Simulation summary

GeSiN2O (space group Cm) | SCAN (remark: doubtful: it includes the strain energy of another functional's geometry) | ΔE$_{f}$: -1.3 eV/atom